Calculated properties

amorphous form of InGaZnO₄, O atom (bonded to 1 In and 2 Ga; 3.19 Å from the defect) at an O vacancy holding one H (charge +1; as H on metal; the missing O was bonded to 3 In and 1 Zn; nearest metals Zn at 1.9 Å, In at 2.0 Å, In at 2.4 Å, In at 2.4 Å and Ga at 3.5 Å) by LAK on r²SCAN geometries (remark: such values missed their lab check; a learned potential made the glass) → quadrupole coupling C_Q of ¹⁷O 5.12 MHz